Simulation summary

We ran r2SCAN on CuHg2AlS4 in I-4 (remark: without LO-TO splitting) and found that its ω_max(Γ) is 431 cm⁻¹.

When ZrIn3 in I4/mmm is calculated with r2SCAN (remark: without LO-TO splitting), the ω_max(Γ) is 185 cm⁻¹.

We ran r2SCAN on BaSi(PO4)2 in C2/m (remark: without LO-TO splitting) and found that its ω_max(Γ) is 1214 cm⁻¹.

We ran r2SCAN+rVV10 on In2CrTe4 in P-3m1 (remark: without LO-TO splitting) and found that its ω_max(Γ) is 194 cm⁻¹.